{"formula": "the third transition state in the aqueous cleavage of the Sn-O bond of Sn(OH)3-OZn(OH)(H2O)2 (a cluster model of an oxide of In, Ga, Zn or Sn, such as IGZO or ITO) by H2O2 (keeping its O-O bond)", "case": "3 further explicit waters, etchant at 1 mol/L, a path on which the metal first binds the new group; at this point: Sn-O breaks", "xc": "ωB97M-V/SMD//B3LYP-D4", "Sn-O Wiberg bond order (bond to the leaving group)": 0.06, "intrinsic atomic orbital charge on the leaving O [e]": -1.06}
{"formula": "In-Ga-Zn oxide (amorphous, 10:1:1 metal atomic ratio)", "case": "hydroxyl's H at interstitial H (charge -1; with two electrons trapped on metals)", "xc": "r2SCAN", "remark": "such values missed their lab check, which had only other elements; a learned potential made the glass; most sites may ionize in a larger cell; some sites aren't minima in HSE06; most sites include a lasting rearrangement of the glass; most sites are probably less stable than at charge +1", "size of the quadrupole coupling C_Q of ²H (mean over 30 sites) [MHz]": 0.244, "size of the quadrupole coupling C_Q of ²H (lowest of 30 sites) [MHz]": 0.155, "size of the quadrupole coupling C_Q of ²H (highest of 30 sites) [MHz]": 0.291, "scatter (1σ) of the size of the quadrupole coupling C_Q of ²H (over 30 sites) [MHz]": 0.035, "size of the quadrupole coupling C_Q of ²H (mean over the 7 sites where its O is bonded to 2 In) [MHz]": 0.226, "size of the quadrupole coupling C_Q of ²H (mean over the 3 sites where its O is bonded to 2 In and 1 Ga) [MHz]": 0.231}
{"formula": "ordered Hf₀.₅Zr₀.₅O₂", "sg": "Pc, No. 7", "case": "complex of a F-for-O substitution and a La-for-Hf substitution, an ordered alloy, in its lowest form at each charge", "xc": "r2SCAN", "remark": "not checked against measurements", "relaxation volume (charge 0) [Å³]": 13.9, "slope of the formation energy with tensile biaxial strain in the (001) plane (charge 0) [meV/%]": -250, "slope of the formation energy with tensile strain under uniaxial stress along [100] (charge 0) [meV/%]": -67}
{"formula": "aqueous cleavage of the Si-O bond of Si-OH at a corner of the cube Si8O12, whose other corners bear H (a cluster model of SiO2) by water", "case": "3 further explicit waters, in pure water, an alternative to the lowest path found, associative path", "xc": "PBE0-D3(BJ)/SMD//B3LYP-D4", "remark": "this method missed its lab check", "Gibbs energy barrier at 25 °C (largest rise from the reactants or any minimum reached first) [kJ/mol]": 91.8}
{"formula": "a-SiOCN containing 11 at.% H (Si₄₀O₄₀N₁₈C₁₀H₁₄ cell)", "case": "reaction Si-C + H2S → Si-SH + H-C of one molecule with one Si-C bond, at one 1.98 Å bond picked for a low transition state and for a low product, with the attacked Si bonded to 2 O, 1 N and 1 C, and the leaving C to 2 H and 2 Si at angles of 97°, 109° and 140° to the bond", "xc": "transition-state theory on r2SCAN+rVV10", "remark": "not checked against measurements; the glass is a bond-switching model; includes a lasting rearrangement of the glass; no tunnelling or back reaction", "log10 of the rate per bond in s⁻¹ (in equilibrium with the gas at 1 bar, 400 °C)": -3.4, "log10 of the rate per bond in s⁻¹ (in equilibrium with the gas at 1 bar, 900 °C)": 0.7}
{"formula": "amorphous In-Zn mixed oxide with a molar In-to-Zn ratio of 1:3", "case": "Zn atom (neighbours O at 1.92, 2.02 and 2.03 Å; H at 1.64 Å; nearest metal Zn at 2.74 Å; 1.64 Å from the defect) at interstitial H (charge -1; as H on metal; nearest metals Zn at 1.6 Å, Zn at 1.7 Å, Zn at 2.7 Å, In at 2.9 Å and Zn at 3.2 Å)", "xc": "r2SCAN", "remark": "such values missed their lab check; a learned potential made the glass; usually not the lowest form at this charge; includes a lasting rearrangement of the glass", "quadrupole coupling C_Q of ⁶⁷Zn [MHz]": 22.8, "field-gradient asymmetry η": 0.61}
{"formula": "OH⁻/N(CH₃)₄⁺ etching of the Si-H bond of SiH₃-H in water", "case": "3 further explicit waters, etchant at 1 mol/L, its parts already together, associative path", "xc": "LC-ωPBE-D3(BJ)/SMD//B3LYP-D4", "remark": "this method missed its lab check; no saddle was found, so a constrained structure stands in for it", "Gibbs energy of the second transition state relative to the separated reactants (Si-H breaks, 25 °C) [kJ/mol]": 48.9}
{"formula": "alpha-Al₂O₃", "sg": "R3̄c, No. 167", "case": "complex of a Ga-for-Al substitution and an Y-for-Al substitution, charge +1, spin 1/2, about C1 symmetry, nucleus: Al with 6 O at 1.84 to 1.98 Å, 1.87 Å from the atom with the most spin", "xc": "DD-PBE0 on HSE06 geometries", "quadrupole coupling eQVzz/h of ²⁷Al [MHz]": -2.28, "net spin on the atom (in its Voronoi cell) [electrons]": -0.008}
{"formula": "the second transition state in the aqueous cleavage of the Si-N bond of SiF3-NHSiF3 (a cluster model of silicon nitride) by HF with H3O⁺", "case": "3 further explicit waters, etchant at 1 mol/L, its parts already together, associative path; at this point: H transfer", "xc": "ωB97M-V/SMD//B3LYP-D4", "Si-N Wiberg bond order (bond to the leaving group)": 0.57, "intrinsic atomic orbital charge on the central Si [e]": 2.06, "intrinsic atomic orbital charge on the leaving N [e]": -1.09}
{"formula": "Sc/V co-substituted Pca2₁ HfO₂ (Sc on 6.25% of cation sites, V on 6.25% of cation sites)", "case": "stress-free, one quasi-random Hf28Sc2V2O64 cell, single domain, axis 1 the long one and 3 along the polarization as counted from fluorite", "xc": "LDA", "remark": "not checked against measurements; uncertain, as one strain is very soft", "piezoelectric constant d33 [pm/V]": -2.7, "piezoelectric constant d31 [pm/V]": -4.7, "piezoelectric constant d32 [pm/V]": -2.0, "piezoelectric constant d15 [pm/V]": -4.0, "piezoelectric constant d24 [pm/V]": 10.3}
{"formula": "clean Pt(111) surface", "case": "Si atom (bonded to 2 N and 2 C) of intact adsorbed SiMe2(NMe2)2, coverage 0.94 per nm²", "xc": "r2SCAN ΔSCF on r2SCAN+rVV10 geometries", "remark": "not checked against measurements", "core-level Si 2p3/2 binding-energy shift (relative to Si bonded to 2 N and 2 C in gaseous SiMe2(NMe2)2, after adding the adsorbate-free surface's work function) [eV]": 1.44, "initial-state part of the Si 2p3/2 shift (relative to Si bonded to 2 N and 2 C in gaseous SiMe2(NMe2)2, after adding the adsorbate-free surface's work function) [eV]": 3.37, "final-state (screening) part of the Si 2p3/2 shift (relative to Si bonded to 2 N and 2 C in gaseous SiMe2(NMe2)2, after adding the adsorbate-free surface's work function) [eV]": -1.93}
{"formula": "reaction of adsorbed NH₃ with adsorbed O to form adsorbed NH₂ and adsorbed OH on the Si-terminated (110) facet of Mo₅Si₃", "xc": "optB88-vdW//rev-vdW-DF2", "remark": "the same calculation in rev-vdW-DF2 missed its lab check; the barrier may be too low, as DFT didn't follow the whole path", "activation barrier from the separately adsorbed reactants [eV]": 0.91}
{"formula": "Mg3CdTe4", "sg": "P-43m", "case": "Ta on Mg's site, an ordered alloy, in the growth that favours it most, with chemical potentials relative to the elements of -0.09 eV for Ta and -1.42 eV for Mg", "xc": "r2SCAN+rVV10 with HSE06 band edges", "remark": "an unsure finite-size correction; not checked against measurements", "formation energy with Fermi level at valence band top (charge +3) [eV]": -0.09}
{"formula": "rhombohedral LaAlO3", "sg": "R-3c", "case": "Cu on Al's site, net spin 1 μB at charge -1 and 0 μB at charge -2", "xc": "DD-r2SCAN", "remark": "such barriers missed their lab check, and real ones can be far lower", "classical capture barrier from the configuration-coordinate curves (electron capture at charge -1) [eV]": 0.00, "Marcus capture barrier (electron capture at charge -1) [eV]": 0.00}
{"formula": "zinc-blende Si₀.₅Ge₀.₅", "case": "complex of a Ge vacancy defect and H at an interstitial site, an ordered alloy, net spin 0 μB at charge -1 and 1 μB at charge -2", "xc": "HISS", "remark": "the same atoms are lower as another defect; the spin is unsure; a lower electronic state was found; such barriers missed their lab check, and real ones can be far lower", "classical capture barrier from the configuration-coordinate curves (electron capture at charge -1) [eV]": 0.00, "Marcus capture barrier (electron capture at charge -1) [eV]": 0.00}
{"formula": "bare Rh(111) surface", "case": "ordered monolayer of the phosphonic acid C6H6F9O3P (R-PO(OH)2 → RPO3H* + ½ H2, R = 1H,1H,2H,2H-perfluorohexyl), 2.3 molecules per nm², 1 per cell", "xc": "optB88-vdW on rev-vdW-DF2 geometries", "remark": "not checked against measurements", "reaction energy per molecule (from the uncoated surface and the gas, negative if favourable) [eV]": -1.85}